Crystal & System & Theory & Remark & Result \\
\hline
the reaction Si3H8* + I* → SiH3SiH2SiH2* + HI* on Sc/Si-terminated ScSi(010) (axes c < a < b) & - & RPBE//rev-vdW-DF2 & not checked against measurements; the program warned about an electronic state & reaction energy (each species adsorbed separately) 1.93 eV \\
slab model of the monoclinic ZrO2 (111) surface (P21/c, free-standing, 5 cation layers) & HF adsorbed on both faces, 1 per 49 Å² on each & one-shot HSE06 on r²SCAN+rVV10 orbitals and geometries & not checked against measurements; sensitive to the arrangement of H; the k-mesh can miss a band edge & electron affinity (from the bulk band edge, mean of both faces) 3.07 eV \\
Cu at the coincidence interface of Ru(0001) with Ti-terminated TiN(111) & substituting on the most open Ru site, one solute atom per 1.01 nm², matched at 16:13 surface cells, rotated by 13.9°, TiN strained by 0.3% and 0.3% & r²SCAN & not checked against measurements; an idealized interface, with no sites tried inside the TiN & segregation energy from a substitutional site in bulk Ru (negative if bound) -0.45 eV \\
α-quartz SiO2(0001) with 9.7 geminal silanols per nm² & etch step (*O)Si(OH)3 + H2O(g) → *OH + Si(OH)4(g) (H2O breaking the last Si-O back bond; once the site has reacted with 1 H2O), 1.44 nm² cell & HSE06-D3(BJ)//r²SCAN+rVV10 with a CCSD(T) cluster correction & not checked against measurements & adsorption energy before reaction (negative if bound) -0.62 eV; reaction energy (from the separated reactants to the separated products) 1.14 eV; reaction energy (from the separated reactants to the adsorbed products, before desorption) -0.28 eV \\
the aqueous cleavage of the Si-N bond of SiF3-NH2 (a cluster model of silicon nitride) by F⁻ & 3 further explicit waters, etchant at 1 mol/L, associative path & DLPNO-CCSD(T)/CBS//B3LYP-D4 plus ωB97M-V/SMD solvation & this method missed its lab check; in ωB97M-V/SMD it lies below a neighboring minimum, so is no barrier from that side & Gibbs energy of the third transition state relative to the separated reactants (2 H transfers, 25 °C) 16.8 kJ/mol \\
hexagonal SiC (4H, P6₃mc) with 1.0×10²¹ Bi atoms/cm³ occupying 2.08% of the C positions & periodic neutral impurity centers of 3m symmetry, hexagonal site with a first shell of 4 Si, pristine r2SCAN lattice vectors, non-SOC calculation & r²SCAN & not checked against measurements; another form is close in energy, and other methods may prefer it & Fermi level above the conduction band edge (undoped host with as many electrons in jellium) 0.332 eV \\
cyclo[CCCH2CHCHCHCHCH]/IrSi(011), Si-terminated (axes b < a < c) & - & rev-vdW-DF2 & - & net Bader charge on the adsorbate -1.27 e; work function change on adsorption (one adsorbate per 1.57 nm²) -0.50 eV; highest harmonic wavenumber of the adsorbate 3048 cm-1 \\
MoO2F2 adsorbed on Mo(110) precovered with 10.7 H per nm² & 1.12 nm² cell & rev-vdW-DF2 & this method missed its lab check on clean surfaces; it may split as it lands & change in adsorption energy from the clean surface (positive if weaker) 0.48 eV \\
Cl/InP(110) with 16.3 Cl atoms nm⁻² adsorbed on the originally clean surface & removal of one surface atom as InCl(g), in-plane supercell area: 1.47 nm2 & HSE06//r²SCAN+rVV10 & not checked against measurements; a rebuilt layer, which a real surface needn't reach; an upper bound & removal energy (at the easiest site found, with any ligands taken from the surface) 1.89 eV \\
the gas-phase ion-pair formation e⁻ + Cu(OMe) → Cu⁻ + OCH3⁺ (rearranged) + e⁻ & - & ωB97M-V//ωB97X-D3(BJ) & not checked against measurements & thermochemical threshold energy at 0 K 8.55 eV \\
adsorbate-free Ru (0001) facet & Cl atom (in ClTi; bonded to Ti) of the adsorbed product of the step TiCl2* → TiCl* + Cl* (earlier: TiCl4 dissociates at its bond to Cl, then the fragment gives Cl to the face), θ = 0.99 nm⁻² & r²SCAN ΔSCF on r²SCAN+rVV10 geometries & not checked against measurements; the product may have lower forms & initial-state part of the Cl 2p3/2 shift (relative to Cl bonded to Ti in gaseous TiCl4, after adding the adsorbate-free surface's work function) -1.26 eV \\
bare Si0.5Ge0.5(100), with buckled dimers (p(2×2)) & one impact of a neutral 25 eV Ar atom, incident along the normal, aimed at a point 0.1 Å from the middle of the widest gap between the top atoms, on a line that passes 0.51 Å from Ge 2.9 Å below the top and 1.52 Å from Ge 4.3 Å below the top, slab at 0 K, at the moment of the greatest force on the projectile & RPBE on r²SCAN geometries & not checked against measurements; one trajectory, not a mean & potential energy (relative to the slab at rest and the projectile far away) 16.08 eV \\